Simulation summary

| Crystal | Space group | Theory | Lowest Γ-point phonon frequency excluding acoustic modes (imaginary reported as negative) [1/cm] |
|---|---|---|---|
| CoAl₂ | Fm3̄m | DFT (PBEsol) | 280.7 |